r²SCAN predicts that a neutral O vacancy (V_O) in O7PbRu2Tl (Imma, No. 74) (O-rich) has a formation energy of -0.10 eV. r²SCAN gives a neutral O vacancy (V_O) in AlFO4S (P-1, No. 2) (O-rich) a formation energy of 3.26 eV. r²SCAN predicts that a neutral Se vacancy (V_Se) in AlLiSb2Se2Sr3 (P2_1/c, No. 14) (Se-rich) has a formation energy of 5.16 eV. r²SCAN gives a neutral O vacancy (V_O) in MnO6Ta3 (C2/m, No. 12) (O-rich) a formation energy of 4.33 eV. r²SCAN gives a neutral K vacancy (V_K) in ordered Rb0.5K0.5Si (P23, No. 195) (K-rich) a formation energy of 1.29 eV. r²SCAN gives a neutral O vacancy in MnScTi2O6 (R3) (O-rich) a formation energy of 6.11 eV. r²SCAN+rVV10 predicts that a neutral As vacancy (V_As) in As7Cs7GeS15 (P1, No. 1) (As-rich) has a formation energy of 0.99 eV. r²SCAN+U gives a neutral O vacancy (V_O) in Ba2IrNiO6 (I4/mmm, No. 139) (O-rich) a formation energy of 2.09 eV. PBEsol predicts that a neutral N vacancy (V_N) in Hf11N16Nb5 (I4mm, No. 107) (N-rich) has a formation energy of 1.24 eV. r²SCAN predicts that a neutral O vacancy (V_O) in BaGe3O9Zr (P-6c2, No. 188) (O-rich) has a formation energy of 3.53 eV. r²SCAN gives a neutral Lu vacancy in LuAlO3 (Pnma) (Lu-rich) a formation energy of 13.85 eV. r²SCAN+U predicts that a neutral vanadium vacancy (Vac_V) in NiO10P2V2 (P2_1/c, No. 14) (V-rich) has a formation energy of 9.81 eV. r²SCAN+U gives a neutral O vacancy (V_O) in Cs8Fe8O48Si15Sn (P1, No. 1) (O-rich) a formation energy of 2.84 eV. r²SCAN predicts that a neutral Mg vacancy (V_Mg) in As2In5Mg2P8Si2Tl (P-42_1m, No. 113) (Mg-rich) has a formation energy of 4.00 eV. r²SCAN+rVV10 gives a neutral Al vacancy (V_Al) in ordered Ga0.5Al0.5Sb (P-4m2, No. 115) (Al-rich) a formation energy of 2.75 eV. r²SCAN gives a neutral Pt vacancy (V_Pt) in Ge9Pt17 (Amm2, No. 38) (Pt-rich) a formation energy of 0.10 eV. r²SCAN predicts that a neutral N vacancy (V_N) in Hf3Li2Mg2N6 (R-3m, No. 166) (N-rich) has a formation energy of 4.29 eV. r²SCAN gives a neutral Zr vacancy (V_Zr) in LiO31ScZr15 (P1, No. 1) (Zr-rich) a formation energy of 1.55 eV. r²SCAN+rVV10 gives a neutral Cu vacancy (V_Cu) in CuTaTe4Tl2 (C2/c, No. 15) (Cu-rich) a formation energy of 0.96 eV. r²SCAN gives a neutral O vacancy in InAlO3 (P63/mmc) (O-rich) a formation energy of 4.97 eV. r²SCAN gives a neutral N vacancy in CuNi14CoTh16N32 (I4) (N-rich) a formation energy of 0.45 eV. r²SCAN+rVV10 predicts that a neutral Ag vacancy (V_Ag) in Ag2Cl8MnNa4 (I4/mmm, No. 139) (Ag-rich) has a formation energy of 0.52 eV. r²SCAN+rVV10 gives a neutral O vacancy (V_O) in BiO6Sr2Y (P2_1/c, No. 14) (O-rich) a formation energy of 3.28 eV. r²SCAN+rVV10 predicts that a neutral O vacancy in NaLa2FeO6 (P21/c) (O-rich) has a formation energy of 2.49 eV.